Simulation summary

compound	case	functional	remark	result
solid Pd(C9H5F5NO)2 (C9H5F5NO has SMILES [O-]C(=Cc1ccccn1)C(F)(F)C(F)(F)F)	molecular crystal, space group P21/c, 2 formula units per primitive cell	r2SCAN+rVV10//rev-vdW-DF2	the same calculation in rev-vdW-DF2 missed its lab check on differences between like compounds; melting and decomposition are ignored	log10 of the vapor pressure in Pa (25 °C) -11.5; log10 of the vapor pressure in Pa (150 °C) -2.6; log10 of the vapor pressure in Pa (200 °C) -0.3; log10 of the vapor pressure in Pa (250 °C) 1.5; sublimation temperature at a vapor pressure of 1 Torr 545 K
solid Fe(C8H7)(C5H5) (C8H7 has SMILES CC#Cc1ccc[cH-]1)	molecular crystal, space group P-1, 4 formula units per primitive cell	r2SCAN+rVV10//rev-vdW-DF2	the same calculation in rev-vdW-DF2 missed its lab check on differences between like compounds; melting and decomposition are ignored	log10 of the vapor pressure in Pa (25 °C) -1.5; log10 of the vapor pressure in Pa (75 °C) 1.0; log10 of the vapor pressure in Pa (125 °C) 2.9; sublimation temperature at a vapor pressure of 1 Torr 376 K
solid Cu3(C5HF6N2)3 (C5HF6N2 has SMILES FC(F)(F)c1cc(C(F)(F)F)[n-]n1)	molecular crystal, space group P-1, 2 formula units per primitive cell	PBE0-D4//rev-vdW-DF2	the same calculation in rev-vdW-DF2 missed its lab check on differences between like compounds; melting and decomposition are ignored; this method overstates metal-organics' vapor pressures, on average over tenfold; a very soft mode may overstate the entropy and pressure	log10 of the vapor pressure in Pa (125 °C) 1.1; log10 of the vapor pressure in Pa (175 °C) 3.2; log10 of the vapor pressure in Pa (225 °C) 4.8
solid Re(C10H15)(CO)3 (C10H15 has SMILES CC1=C(C)CC(C)=C(C)[CH-]1)	molecular solid, P21/c, 4 f.u. per primitive cell, assumed isostructural with the manganese analogue	rev-vdW-DF2	this method missed its lab check on differences between like compounds; melting and decomposition are ignored; this method overstates metal-organics' vapor pressures, on average over tenfold; this functional's sublimation energies depend on the pseudopotentials	log10 of the vapor pressure in Pa (25 °C) -0.5; log10 of the vapor pressure in Pa (75 °C) 1.8; log10 of the vapor pressure in Pa (125 °C) 3.6; sublimation temperature at a vapor pressure of 1 Torr 355 K